First-principles data

HISS run on tetragonal In4AlP4As in I-4m2, no. 119, under an applied pressure of 1 GPa finished: computed energy gap = 2.09 eV
vdW-DF3-opt2 run on trigonal Pb3SnS2Te2 in P3m1, no. 156, under an applied pressure of 6 GPa finished: computed energy gap = 0.00 eV
DFT-HSE06 run on rhombohedral NiSnTe2 in R-3m, no. 166 finished: computed energy gap = 0.00 eV
rev-vdW-DF2 run on rhombohedral Ga7P4Sb3 in R3m, no. 160 finished: computed energy gap = 0.00 eV